Calculated properties

crystal	system	functional	remark	Hf 4f7/2 core-level shift with respect to the substrate line [eV]
bare monoclinic HfO2(-111)	surface Hf atom (bonded to 6 O, and to Br of the adsorbate; 1.3 Å below the adsorbate-free surface's top heavy atom) beside reacted HBr (split into Br (on Hf) and H (on O)), coverage 0.76 per nm²	PBEsol ΔSCF on r²SCAN+rVV10 geometries	its lab check passed, but had no case like this; other products may be lower; less sure for a transition metal in a compound	0.07